Q: What does DFT (r2SCAN) give for AgSc2AsTe2 [P-3m1]?
A: The mass density is 5.95 g cm⁻³, the signed distance to the hull of all other phases (positive above) is 66 meV atom⁻¹, the cohesive energy per atom is 4.14 eV per atom and the density of states at the Fermi level is 0.11 per eV per atom.

Q: What does r²SCAN+U give for tetragonal ZnMnO2 [P-4m2]?
A: The mass density is 5.06 g cm⁻³.

Task: estimate the DFT (PBE) result for orthorhombic ScTiFe2Co2 [Imm2].
Answer: mass density 6.71 g cm⁻³, signed distance to the hull of all other phases (positive above) 25 meV atom⁻¹, cohesive energy per atom 5.18 eV per atom and density of states at the Fermi level 0.89 per eV per atom

Q: What does DFT (r2SCAN) give for tetragonal YNi2Si2 [I4/mmm]?
A: The mass density is 5.89 g cm⁻³, the signed distance to the hull of all other phases (positive above) is -60 meV atom⁻¹, the cohesive energy per atom is 5.43 eV per atom and the density of states at the Fermi level is 0.58 per eV per atom.

Q: What does DFT (PBE) give for tetragonal ZrOF2 [P4/mmm]?
A: The mass density is 3.40 g cm⁻³, the signed distance to the hull of all other phases (positive above) is 76 meV atom⁻¹ and the cohesive energy per atom is 6.43 eV per atom.

Q: What does r²SCAN+U give for rhombohedral Li2CrVO4 [R-3m]?
A: The mass density is 4.25 g cm⁻³ and the signed distance to the hull of all other phases (positive above) is 1 meV atom⁻¹.

Q: What does r²SCAN+rVV10 give for tetragonal Be5CP2 [I-4m2]?
A: The mass density is 2.35 g cm⁻³, the signed distance to the hull of all other phases (positive above) is 140 meV atom⁻¹ and the cohesive energy per atom is 4.46 eV per atom.

Task: estimate the DFT (r2SCAN) result for monoclinic Cu2Ni3O8 [C2/m].
Answer: mass density 5.42 g cm⁻³, signed distance to the hull of all other phases (positive above) 67 meV atom⁻¹ and cohesive energy per atom 4.23 eV per atom

When UO3 (UO3(I), hexagonal, P-3m1) is measured, the density is 8.34 g/cm³ (calculated from X-ray cell, X-ray diffraction).
Task: estimate the r²SCAN+rVV10 result for orthorhombic UO3 [Cmcm].
Answer: mass density 6.02 g cm⁻³ and cohesive energy per atom 6.79 eV per atom

Q: What does DFT (PBE) give for orthorhombic NbNiAs [Pnma]?
A: The mass density is 8.72 g cm⁻³, the signed distance to the hull of all other phases (positive above) is -33 meV atom⁻¹, the cohesive energy per atom is 5.45 eV per atom and the density of states at the Fermi level is 0.19 per eV per atom.

Task: estimate the r²SCAN+rVV10 result for tetragonal Ba2Mn4SbP3 [P4mm].
Answer: mass density 5.24 g cm⁻³, signed distance to the hull of all other phases (positive above) 20 meV atom⁻¹ and cohesive energy per atom 4.13 eV per atom

Q: What does r²SCAN+rVV10 give for SrBiO2Br [Cmcm]?
A: The mass density is 6.56 g cm⁻³, the signed distance to the hull of all other phases (positive above) is -81 meV atom⁻¹ and the cohesive energy per atom is 4.52 eV per atom.

Q: What does DFT (r2SCAN) give for monoclinic CsAu5Si2P8 [Pm]?
A: The mass density is 6.35 g cm⁻³, the signed distance to the hull of all other phases (positive above) is 29 meV atom⁻¹ and the cohesive energy per atom is 3.65 eV per atom.

Task: estimate the DFT (PBE) result for wolframite InNbO4.
Answer: mass density 6.04 g cm⁻³, signed distance to the hull of all other phases (positive above) -20 meV atom⁻¹ and cohesive energy per atom 5.86 eV per atom

Task: estimate the r²SCAN+U+rVV10 result for cubic CrTi3O6 [Ia-3].
Answer: mass density 4.53 g cm⁻³

Task: estimate the DFT (PBE) result for orthorhombic Cs2CaPt2 [Ibam].
Answer: mass density 5.81 g cm⁻³, signed distance to the hull of all other phases (positive above) 345 meV atom⁻¹ and cohesive energy per atom 3.10 eV per atom

Q: What does r²SCAN+U give for triclinic Fe3TaO6 [P1]?
A: The mass density is 6.70 g cm⁻³ and the signed distance to the hull of all other phases (positive above) is 14 meV atom⁻¹.

Q: What does DFT (PBE) give for LaYAsTe [P21/m]?
A: The mass density is 6.09 g cm⁻³, the signed distance to the hull of all other phases (positive above) is -5 meV atom⁻¹, the cohesive energy per atom is 5.04 eV per atom and the density of states at the Fermi level is 0.45 per eV per atom.

In experiments on MnSe (Fm-3m), the density is 5.45 g/cm³ and the cohesive energy is 697.9 kJ/mol (α, 0 K, mass spectrometry).
Task: estimate the DFT (PBE) result for α-MnSe.
Answer: mass density 5.66 g cm⁻³, signed distance to the hull of all other phases (positive above) 71 meV atom⁻¹ and cohesive energy per atom 3.63 eV per atom

As measured, Rh (Fm-3m) has a density of 12.44 g/cm³ (at STP) and a cohesive energy of 5.75 eV per atom (0 K).
Q: What does DFT (r2SCAN) give for face-centered cubic Rh?
A: The mass density is 12.46 g cm⁻³, the signed distance to the hull of all other phases (positive above) is 0 meV atom⁻¹, the cohesive energy per atom is 5.44 eV per atom and the density of states at the Fermi level is 1.24 per eV per atom.

Q: What does r²SCAN+rVV10 give for orthorhombic TlMgCl3 [Pnma]?
A: The mass density is 4.62 g cm⁻³, the signed distance to the hull of all other phases (positive above) is 11 meV atom⁻¹ and the cohesive energy per atom is 3.46 eV per atom.

As measured, NaH (Fm-3m) has a cohesive energy of 91.8 kcal/mol (298 K). As measured, NaH (rock-salt, Fm-3m) has a density of 1.36 g/cm³.
Task: estimate the DFT (PBE) result for hexagonal NaH [P6_3/mmc].
Answer: mass density 1.20 g cm⁻³, signed distance to the hull of all other phases (positive above) 25 meV atom⁻¹ and cohesive energy per atom 1.85 eV per atom

Q: What does r²SCAN+rVV10 give for monoclinic Ca3BiO3I3 [P2_1/m]?
A: The mass density is 4.91 g cm⁻³, the signed distance to the hull of all other phases (positive above) is 2 meV atom⁻¹ and the cohesive energy per atom is 4.44 eV per atom.

When MnF2 (P42/mnm) is measured, the density is 3.891 g/cm³ (298 K).
Q: What does r²SCAN+U give for cotunnite-type MnF2 [Pnma]?
A: The mass density is 4.75 g cm⁻³ and the signed distance to the hull of all other phases (positive above) is 57 meV atom⁻¹.

Task: estimate the DFT (r2SCAN) result for orthorhombic CsCu2Br3 [Cmcm].
Answer: mass density 4.71 g cm⁻³, signed distance to the hull of all other phases (positive above) -17 meV atom⁻¹ and cohesive energy per atom 3.02 eV per atom

Q: What does DFT (r2SCAN) give for monoclinic Cs3RbAl4Cl16 [Pm]?
A: The mass density is 2.49 g cm⁻³, the signed distance to the hull of all other phases (positive above) is 0 meV atom⁻¹ and the cohesive energy per atom is 3.66 eV per atom.

Q: What does r²SCAN+rVV10 give for monoclinic Nd2HgO4 [C2/m]?
A: The mass density is 7.96 g cm⁻³ and the signed distance to the hull of all other phases (positive above) is -65 meV atom⁻¹.

Task: estimate the DFT (r2SCAN) result for trigonal Li2ScPS [P-3m1].
Answer: mass density 2.40 g cm⁻³ and cohesive energy per atom 4.18 eV per atom

Task: estimate the DFT (PBE) result for Y2In [Pnma].
Answer: mass density 5.63 g cm⁻³, signed distance to the hull of all other phases (positive above) -7 meV atom⁻¹, cohesive energy per atom 3.96 eV per atom and density of states at the Fermi level 1.04 per eV per atom

Q: What does DFT (r2SCAN) give for CoVO3 [P-1]?
A: The mass density is 5.31 g cm⁻³.

In experiments on HgF2 (Fm-3m), the cohesive energy is 2.25 eV per atom (heats of formation).
Task: estimate the DFT (PBE) result for HgF2 [I4/mcm].
Answer: mass density 8.86 g cm⁻³, signed distance to the hull of all other phases (positive above) 177 meV atom⁻¹ and cohesive energy per atom 2.06 eV per atom

Q: What does DFT (r2SCAN) give for hexagonal YPt5 [P6/mmm]?
A: The mass density is 16.33 g cm⁻³, the cohesive energy per atom is 6.16 eV per atom and the density of states at the Fermi level is 0.657 per eV per atom.